Task: estimate the PBEsol result for LaCoH₅ (#71) (at p = 4 GPa).
Answer: V/N 8.1 Å3/atom

Task: estimate the r2SCAN+SOC result for LiSbO₃ (#167).
Answer: electron band mass 0.50 m_e